Crystal  Space group  System  Theory  Remark  Result
cyclo[CH2CH2CH2CH2CH2CH2]* on Mo(111)  -  -  r2SCAN+rVV10//rev-vdW-DF2  the same calculation in rev-vdW-DF2 missed its lab check  adsorption energy (negative values indicate binding) -0.75 eV; formation energy relative to CH4(g) and H2(g) 3.59 eV
bare TiO2 rutile (110) surface  -  Cl atom (bonded to Ti of the surface) of the adsorbed product of the step HfCl4 → HfCl3* + Cl*, at a coverage of 0.87/nm²  r2SCAN ΔSCF on r2SCAN+rVV10 geometries  not checked against measurements; the product may have lower forms  ΔBE(Cl 2p3/2) vs. Cl bonded to Hf in HfCl4(g) -2.21 eV; ΔBE_initial(Cl 2p3/2) vs. Cl bonded to Hf in HfCl4(g) -0.42 eV; electronic relaxation part of the chlorine 2p3/2 XPS shift, referenced to Cl attached to Hf in HfCl4 vapour -1.79 eV
an isolated pair of neutral Zn and Ge atoms  -  lowest electronic state found, relative to the separate atoms  scalar-relativistic ωB97M-V  not checked against measurements  energy relative to the separated atoms at R = 0.25 Å 9821.5 eV; energy relative to the separated atoms at R = 0.3 Å 6464.9 eV; energy relative to the separated atoms at R = 0.35 Å 4300.5 eV; energy relative to the separated atoms at R = 0.4 Å 2919.6 eV; energy relative to the separated atoms at R = 0.45 Å 2062.3 eV; energy relative to the separated atoms at R = 0.5 Å 1507.3 eV
gas-phase dissociation BH3(NCMe)⁺ → BH2(NCMe) + H⁺  -  NCMe: acetonitrile  ωB97M-V//ωB97X-D3(BJ)  not checked against measurements  dissociation energy at 0 K 7.88 eV
monoclinic HfO2  #14  Co interstitial, net charge +2, spin state S = 1/2, defect symmetry ~Ci  PBEsol on HSE06 geometries  -  total cobalt spin population 0.95 electrons; total hafnium spin population -0.01 electrons; total oxygen spin population 0.06 electrons
a-Ga2O3  -  Ga atom (neighbours O at 1.83, 1.83, 1.88 and 1.90 Å; nearest metal Ga at 2.99 Å; 2.45 Å from the defect) at interstitial H (charge 0; as unbonded H; nearest metals Ga at 2.4 Å, Ga at 2.4 Å, Ga at 2.5 Å, Ga at 2.7 Å and Ga at 3.0 Å)  HSE06 on r2SCAN geometries  a learned potential made the glass; this method's Ga and In couplings were 30 to 70% too small in two measured radicals; the isotropic part lacks core polarization; this form is never the stable one in HSE06  isotropic ⁶⁹Ga hyperfine interaction A_iso -48.6 MHz; smallest-magnitude principal value of the ⁶⁹Ga hyperfine tensor -47.3 MHz; principal value of A(⁶⁹Ga) with the second-largest magnitude -49.0 MHz; ⁶⁹Ga hyperfine principal value (largest in magnitude) -49.3 MHz
gas-phase ion-pair formation e⁻ + nPrNH2 → CH3CH2CHNH2⁺ + H⁻ + e⁻  -  parent molecule: propylamine  r2SCAN-D4//ωB97X-D3(BJ)  not checked against measurements  reaction threshold energy from thermochemistry at 0 K 8.62 eV
a-SiO2 (F coverage: 4.1 nm⁻²)  -  reaction Mo(CO)6 → Mo(CO)5* + CO, 1.45 nm² supercell  r2SCAN+rVV10  one patch of a glass that a learned potential made; the saddle may be that of another motion; the slab has a lower form  Bader charge on the reacting F atom in the transition state -0.87 e; Bader charge on the reacting Mo atom in the transition state 1.41 e; Bader charge on the reacting C atom in the transition state 1.19 e